Compound	Symmetry	System	Functional	Work function [eV]
CoSeBr	Pmmn	two-dimensional structure, number of layers: 2	TASK	6.03
Zr₂Sn	Pnma	(001) surface, t_film = 18.2 Å	HSE06	3.19